Within r2SCAN+rVV10, a wurtzite Al0.67Sc0.33N(0001) film sandwiched between Ti-terminated TiN(111) electrodes under short-circuit conditions (8 cation planes thick, ordered alloy with zigzag chains of the rarer cation, rock-salt TiN strained to fit the film, single domain, with In in place of all the outermost cations at its top interface, polarized away from the top interface, planes counted from the interface that the polarization points away from) (remark: not checked against measurements; the electrode is strained by up to 5.6%; an interface reacted) is found to have an avg. cation Bader charge, cation plane no. 7 of 2.22 e and an avg. cation Bader charge, cation plane no. 8 of 1.76 e. Within r2SCAN+rVV10, a short-circuited Ir(111)/wurtzite Al0.67Sc0.33N(0001)/Ir(111) capacitor (8 cation planes thick, ordered alloy with zigzag chains of the rarer cation, fcc Ir strained to fit the film, abrupt single-domain model, polarized from bottom to top, with one N moved from the film's outermost layer into the electrode at the bottom interface, one per 55 Å², neutral cell, planes counted from the interface that the polarization points away from) (remark: not checked against measurements) is found to have an avg. cation Bader charge, cation plane no. 7 of 2.22 e and an avg. cation Bader charge, cation plane no. 8 of 2.17 e. a zero-bias junction of FE Hf0.5Zr0.5O2(001) (Pca2_1) with Ti-terminated TiN(111) on both sides (8 cation planes thick, ordered alloy, at +1% biaxial strain, rock-salt TiN strained to fit the film, abrupt single-domain model, polarization counted from cubic fluorite, planes counted from the interface that the polarization points away from) was studied in r2SCAN+rVV10 (remark: not checked against measurements), where its avg. cation Bader charge, cation plane no. 7 equals 2.61 e and its avg. cation Bader charge, cation plane no. 8 equals 1.86 e. the short-circuited MoN/wz-Zn0.67Mg0.33O/MoN heterostructure (N-terminated electrodes, all layers (0001)-oriented) (8 cation planes thick, ordered alloy with zigzag chains of the rarer cation, NiAs-type MoN strained to fit the film, abrupt single-domain model, planes counted from the interface that the polarization points away from) was studied in r2SCAN+rVV10 (remark: not checked against measurements; an electrode reconstructed), where its avg. cation Bader charge, cation plane no. 7 equals 1.41 e and its avg. cation Bader charge, cation plane no. 8 equals 1.43 e. a shorted capacitor of polar (Pca21) ZrO2 (001) between Ti-ended TiN(111) electrodes (8 cation planes thick, rock-salt TiN strained to fit the film, abrupt single-domain model, polarization counted from cubic fluorite, with 1/2 N added for each outermost cation at its top interface, polarized away from the top interface, planes counted from the interface that the polarization points away from) was studied in r2SCAN+rVV10 (remark: not checked against measurements), where its avg. cation Bader charge, cation plane no. 7 equals 2.64 e and its avg. cation Bader charge, cation plane no. 8 equals 1.91 e. a shorted capacitor of tetragonal (P4mm) KNbO3 (001) between NbO2-ended SrNbO3(001) electrodes (17 cation planes thick, ending in KO, cubic perovskite SrNbO3 strained to fit the film, started as one domain, polarity named as it started, planes counted from the interface that the polarization points away from) was studied in r2SCAN+rVV10 (remark: not checked against measurements; the film split into two opposed domains, so its polarization and field are only means), where its avg. cation Bader charge, cation plane no. 7 equals 0.83 e, its avg. cation Bader charge, cation plane no. 8 equals 2.82 e, its avg. cation Bader charge, cation plane no. 9 equals 0.83 e, its avg. cation Bader charge, cation plane no. 10 equals 2.80 e, its avg. cation Bader charge, cation plane no. 11 equals 0.83 e and its avg. cation Bader charge, cation plane no. 12 equals 2.81 e. Within r2SCAN+rVV10, the W/o-ZrO2/W stack in short circuit ((001)-oriented Pca2_1 film, (110)-oriented metal) (8 cation planes thick, bcc W strained to fit the film, abrupt single-domain model, polarization counted from cubic fluorite, with 1/2 O removed and 1/2 N added for each outermost cation at its top interface, polarized away from the top interface, planes counted from the interface that the polarization points away from) (remark: not checked against measurements) is found to have an avg. cation Bader charge, cation plane no. 7 of 2.67 e and an avg. cation Bader charge, cation plane no. 8 of 2.28 e. Within r2SCAN+rVV10, tetragonal (P4mm) BaTiO3(001) sandwiched between short-circuited Pt(001) electrodes (17 cation planes thick, ending in TiO2, fcc Pt strained to fit the film, abrupt single-domain model, with Al in place of all the outermost cations at its top interface, polarized toward the top interface, reached by spontaneous reversal from the opposite polarity, planes counted from the interface that the polarization points away from) (remark: not checked against measurements) is found to have an avg. cation Bader charge, cation plane no. 7 of 2.30 e, an avg. cation Bader charge, cation plane no. 8 of 1.56 e, an avg. cation Bader charge, cation plane no. 9 of 2.30 e, an avg. cation Bader charge, cation plane no. 10 of 1.56 e, an avg. cation Bader charge, cation plane no. 11 of 2.30 e and an avg. cation Bader charge, cation plane no. 12 of 1.56 e. a wurtzite AlN(0001) film sandwiched between Ti-terminated TiN(111) electrodes under short-circuit conditions (8 cation planes thick, rock-salt TiN strained to fit the film, abrupt single-domain model, with 1/3 N added for each outermost cation at its top interface, polarized toward the top interface, planes counted from the interface that the polarization points away from) was studied in r2SCAN+rVV10 (remark: not checked against measurements), where its avg. cation Bader charge, cation plane no. 7 equals 2.40 e and its avg. cation Bader charge, cation plane no. 8 equals 1.86 e.